According to DFT (PBEsol), potassium antimony hexafluoride (KSbF6) [R-3, No. 148] (at the lattice parameters of KUF6) has an elastic constant C33 of 7.22 GPa, an elastic constant C44 of 5.23 GPa, a Poisson's ratio (Hill average) of 0.362, a longitudinal speed of sound in a polycrystal of 1.739 km/s, a transverse speed of sound in a polycrystal of 0.810 km/s and an elastic Debye temperature of 105.9 K.
At the HSE06 hybrid DFT level, CaReF6 [R-3, No. 148] (uniaxial strain ∥ [0001]: -2.4%, transverse dimensions constant) shows a magnetic moment of 0.38 μB/atom.
According to PBEsol+DMFT, Co3AuN [P-4m2, No. 115] (remark: not the ground state) has a largest lasting moment of a d shell in the paramagnet of 0.898 μB, a largest instantaneous moment of a d shell of 1.617 μB and a mass enhancement of the quasiparticles of 2.942.
According to SevenNet-l3i5 (machine-learned potential), Zr3O [P6322, No. 182] (ε_biax = +1% in the (0001) plane) has an energy relative to the unstrained cell of 1.755 meV/atom and a mean in-plane stress, positive in tension of 1.531 GPa.
According to DFT (PBEsol), Ge2Zn2S3Te [Cm, No. 8] has a density of 5.049 g/cm³, a mean distance to the nearest neighbour of 2.419 Å, a lattice constant a of 13.50 Å, a lattice constant b of 3.820 Å, a lattice constant c of 6.530 Å and a β of the conventional cell of 102.6 °.
According to HSE12, Zr8W [I4/mmm, No. 139] ((001) in-plane biaxial strain of +1%, no out-of-plane cell relaxation) has a density of states within about 0.2 eV of the Fermi level of 1.179 states/eV per atom.
According to DFT (PBEsol), Ta2VFe3 [R-3m] (+1.5% biaxial strain in the (0001) plane) has a lattice constant a of 4.940 Å, a lattice constant c of 11.15 Å, a density of 12.27 g/cm³, a mean distance to the nearest neighbour of 2.465 Å, a shortest distance from V to its first shell of neighbours of 2.342 Å and a longest distance from V to its first shell of neighbours of 2.342 Å.
According to DFT (PBEsol), BaSrPb2S4 [P2/m, No. 10] has a volume of 27.5 Å³/atom.
According to PBEsol0, antifluorite dipotassium hexachlororhenate (+3% axial strain in the [001] direction) (remark: not the ground state) has a magnetic moment of 0.33 μB/atom.
At the MACE-MPA-0 (machine-learned potential) level, Li3Ag2Cu [Amm2] (-1% biaxial strain in the (001) plane) shows a volume of 15.6 Å³/atom.
At the HSE06 hybrid DFT level, RbLaS2 [R-3m, No. 166] (at the lattice parameters of RbLaSe2) shows an electron effective mass of 0.66 m_e.
According to DFT (PBEsol), UAgCu4 [F-43m, No. 216] (remark: not the ground state) has a lattice constant a of 7.034 Å, a density of 11.45 g/cm³ and a mean distance to the nearest neighbour of 2.613 Å. As measured, it has a = 7.115 Å (AuBe5 type).